Calculated properties

derived from r2SCAN, and from the RPA on the lowest face (on RPBE's orbitals, with r2SCAN's relaxation) run on Al₃Sr (space group Cmcm, no. 63) finished: shear modulus–atomic spacing product normalised to the RPA surface energy γ_RPA = 10.9